Simulation summary

With r²SCAN, we obtain for CuCrTiS4 (P2) a shortest Cu–S bond length of 2.34 Å, a shortest Ti–S bond length of 2.38 Å and a shortest Cr–S bond length of 2.40 Å. Calculations on Al2IrMg4Pt (#187) with r²SCAN yield a shortest Ir–Al bond length of 2.50 Å, a shortest Pt–Al bond length of 2.50 Å, a shortest Mg–Ir bond length of 2.84 Å and a nearest-neighbour Mg–Mg distance of 2.86 Å. Calculations on La5Ru2 (C2/c) with r²SCAN yield a shortest La–Ru bond length of 2.55 Å. Calculations on double perovskite Ba2BiLuO6 with r²SCAN yield a shortest Bi–O bond length of 2.09 Å, a shortest Lu–O bond length of 2.17 Å and a shortest Ba–O bond length of 3.02 Å. Calculations on CoOsP2Rb (#119) with r²SCAN yield a shortest Co–P bond length of 2.27 Å, a shortest Os–P bond length of 2.27 Å and a shortest Rb–P bond length of 3.51 Å. With r²SCAN, we obtain for Rb4OsO4 (I4/m) a shortest Os–O bond length of 1.90 Å and a shortest Rb–O bond length of 2.70 Å. Calculations on HNa2O9P3 (#2) with r²SCAN yield a shortest H–O bond length of 1.05 Å, a shortest P–O bond length of 1.48 Å and a shortest Na–O bond length of 2.26 Å. Calculations on As2AuBa2 (#12) with r²SCAN+rVV10 yield a nearest-neighbour As–As distance of 2.52 Å, a shortest Au–As bond length of 2.58 Å and a shortest Ba–As bond length of 3.31 Å. Calculations on Ru3(CO)6Cl6·8H2O (#2) with r²SCAN+rVV10 yield a shortest H–O bond length of 0.96 Å, a shortest C–O bond length of 1.14 Å, a shortest Ru–C bond length of 1.88 Å, a shortest Ru–O bond length of 2.10 Å, a shortest H–Cl bond length of 2.17 Å and a shortest Ru–Cl bond length of 2.42 Å. Calculations on Ca4IrMg (#15) with r²SCAN yield a shortest Ca–Ir bond length of 2.87 Å and a shortest Ca–Mg bond length of 3.41 Å. With r²SCAN+U+rVV10, we obtain for Br8Co2PbRb (#148) a shortest Co–Br bond length of 2.35 Å, a shortest Pb–Br bond length of 2.93 Å and a shortest Rb–Br bond length of 3.74 Å. With r²SCAN, we obtain for Cu4Ir2La3 (#12) a nearest-neighbour Cu–Cu distance of 2.41 Å, a shortest Ir–Cu bond length of 2.50 Å and a shortest La–Ir bond length of 3.07 Å. With r²SCAN, we obtain for SmFeC2 (Amm2) a nearest-neighbour C–C distance of 1.41 Å, a shortest Fe–C bond length of 1.93 Å and a shortest Sm–C bond length of 2.66 Å. Calculations on C2RhSeTi4 (#187) with r²SCAN yield a shortest Ti–C bond length of 2.14 Å, a shortest Ti–Se bond length of 2.59 Å and a shortest Ti–Rh bond length of 2.67 Å. With r²SCAN+rVV10, we obtain for Cl4I2PtRb2 (#139) a shortest Pt–Cl bond length of 2.34 Å, a shortest Pt–I bond length of 2.68 Å and a shortest Rb–Cl bond length of 3.61 Å. Calculations on Ge3I8Mn (#166) with r²SCAN+U+rVV10 yield a shortest Mn–I bond length of 2.93 Å and a shortest Ge–I bond length of 2.99 Å.